tetragonal TaVMn2Ir2Al2 (P-4m2, No. 115); PBEsol+DMFT; largest lasting magnetic moment of any d shell in the paramagnetic regime: 0.089 μB; maximum instantaneous local moment of a d shell: 1.806 μB
orthorhombic LaCN2F (100) surface (Cmcm, No. 63), 5.8 Å thick layer; DFT-PBEsol; valence band maximum below the vacuum level: 4.86 eV
monoclinic La3Pd3Ag3Al5Ga (Cm, No. 8), small pair separation; PET-OMat-S (machine-learned potential); E(pair) − E(isolated defects): 0.002 eV
hexagonal Hf4GaAsN2 (P-6m2, No. 187); MVS; N(E) within ~0.2 eV of E_F: 0.290 states/eV per atom
monoclinic Ba2HfTe4 (P2_1/m, No. 11), neutral point defect V_Hf, 28-atom host supercell; TASK; total spin moment m_s of the cell: 2 μB; maximum local spin moment: 0.359 μB
orthorhombic RbKS (Pnma, No. 62), point defect Ca_Rb, sublattice concentration 1/8; AM05; total spin moment m_s of the cell: 0.926 μB; maximum local spin moment: 0.173 μB
monoclinic Sr2AlGeP (010) surface (P2_1/m, No. 11), 8.5 Å thick layer; hybrid DFT (HSE06); theoretical energy gap: 0.61 eV
monoclinic NaAlSe2 (C2/m, No. 12), neutral point defect V_Al, 32-atom host supercell; DFT (r2SCAN); total spin moment m_s of the cell: 1 μB; maximum local spin moment: 0.192 μB
tetragonal TaPd5Zn4 (110) surface (P4/mmm, No. 123), 4.0 Å thick layer; vdW-DF2; vacuum work function: 4.79 eV
trigonal TiMo2RuN4 (11-20) surface (P-3m1, No. 164), 7.1 Å thick layer; DFT-PBEsol; surface energy σ: 2.40 J/m^2
monoclinic In2Te (100) surface (C2/m, No. 12), 12.9 Å thick layer; optB88-vdW; N(E) within ~0.2 eV of E_F: 0.350 states/eV per atom
tetragonal Rh2PdSn (100) surface (I4/mmm, No. 139), 6.1 Å thick layer; mBEEF (remark: doubtful: it includes the strain energy of another functional's geometry); surface energy σ: 1.57 J/m^2
tetragonal Ta2VMo3 (110) surface (P4/mmm, No. 123), 8.9 Å thick layer; DFT (r2SCAN); mean nearest-neighbour (NN) spacing: 2.645 Å; slab thickness d between the centres of the outermost atoms: 6.769 Å; closest atom–atom distance: 2.506 Å
tetragonal Mg3La4Y (P4/mmm, No. 123), point defect Ba_La (13-fold site), sublattice concentration 1/16; DFT (r2SCAN); a-axis lattice constant: 3.975 Å; lattice parameter c: 16.76 Å; doped-site bond distance d_avg, averaged over the 13 nearest neighbours: 3.809 Å; change in average atomic volume: 1.450 %
orthorhombic AgCuNiSn (010) surface (Ama2, No. 40), 8.9 Å thick layer; DFT-PBEsol (remark: doubtful); N(E) within ~0.2 eV of E_F: 0.524 states/eV per atom
orthorhombic ordered Ba0.5Sr0.5CaZnN2 (Amm2, No. 38); SevenNet-0 (machine-learned potential); formation enthalpy: -0.57 eV atom⁻¹
hexagonal Eu (0001) surface (P6_3/mmc, No. 194), 12.2 Å thick layer; hybrid DFT (HSE06); theoretical energy gap: 0.00 eV; vs observed: bulk Eu (phase not stated): band gap 0 eV (metallic, no gap)
cubic Ba4Fe3PbO12 (Im-3m, No. 229), point defect La_Ba, sublattice concentration 1/8; hybrid DFT (HSE06); total spin moment m_s of the cell: 25 μB; maximum local spin moment: 3.764 μB
monoclinic Cu2CdGeS3Te (010) surface (Cm, No. 8), 15.8 Å thick layer; r2SCAN-L; theoretical energy gap: 0.99 eV
tetragonal Ag2CuSbS4 (I-42m, No. 121), point defect As_S, sublattice concentration 1/16; DFT (r2SCAN); a-axis lattice constant: 5.448 Å; lattice parameter c: 12.11 Å; doped-site bond distance d_avg, averaged over the 4 nearest neighbours: 2.498 Å; change in average atomic volume: 0.358 %
In2PAs (Pmn21), (100) surface, 8.5 Å film; HISS; E_vac − E_CBM: 3.74 eV
orthorhombic Ba2InGaO5 (Ima2, No. 46), point defect Al_Ga, sublattice concentration 1/4; hybrid DFT (HSE06); theoretical largest eigenvalue gap in the neighborhood of the Fermi level: 3.079 eV; theoretical electronic gap between occupied and empty levels: 3.079 eV
stannite Cu2ZnSiTe4 (I-42m, No. 121), point defect Zr_Zn, sublattice concentration 1/5; TM; total spin moment m_s of the cell: 0.000 μB; maximum local spin moment: 0.004 μB
rhombohedral ordered Cs0.25K0.75HfTe2 (R3m, No. 160); PET-OMat-S (machine-learned potential); formation enthalpy: -0.86 eV atom⁻¹
Pd6AuAg (P4/mmm), neutral Ag-on-Au antisite, 32-atom cell; DFT (r2SCAN); mean radial displacement of the defect's first coordination shell (positive outward): -0.002 Å; maximum change in position of a host atom: 0.003 Å
monoclinic HfWO5 (Pm, No. 6), neutral point defect V_O (site 5 of 10), relative to the pure elements, supercell of 28 atoms; AM05 (remark: doubtful: it includes the strain energy of another functional's geometry); defect formation energy: 4.03 eV
cubic HfCu2In (Fm-3m, No. 225); DFT-PBEsol; formation enthalpy: -0.20 eV atom⁻¹
scheelite-type ZrGeO4, point defect W_Zr, sublattice concentration 1/4; optB88-vdW (remark: doubtful: the run may have ended in a false, metastable or unconverged electronic or spin state); total spin moment m_s of the cell: 2 μB; maximum local spin moment: 1.626 μB
trigonal Cd3HgZn2S6 (P3m1, No. 156), point defect Te_S (site 5 of 6), sublattice concentration 1/18; SevenNet-l3i5 (machine-learned potential); energy of substitution: 0.41 eV
tetragonal WPt5Zn4 (P4/mmm, No. 123); DFT-PBEsol; minimum optical phonon frequency ω_min at the Γ point (imaginary modes negative): 36.80 cm⁻¹
KBr (R3m); DFT (r2SCAN); theoretical energy gap: 4.91 eV; vs observed: KBr (Fm-3m): band gap 7.4 eV
orthorhombic CeIrSb (010) surface (Pnma, No. 62), 4.5 Å thick layer; DFT (r2SCAN); surface energy σ: 1.04 J/m^2